Simulation summary

When the (101) VPd5Cu4 surface (P4/mmm, #123) (slab thickness = 11.8 Å) is calculated with r2SCAN, the surface energy is 1.96 J/m².

We ran r2SCAN on P substituting for S (next to 1 Cu, 1 Hf and 2 Sc) in ScCuHfS4 (Imma, #74) (substituted fraction x = 1/16) and found that its lattice constant a is 7.341 Å, its lattice constant b is 7.330 Å, its lattice constant c is 10.45 Å, its mean distance from the doped site to its 4 nearest neighbours is 2.484 Å and its change in volume per atom is 0.206 %.